{"formula": "NbIrAl2", "sg": "P4/mmm", "xc": "PET-OMAD-S (machine-learned potential)", "remark": "without LO-TO splitting", "highest Γ-point phonon frequency [cm^-1]": 391}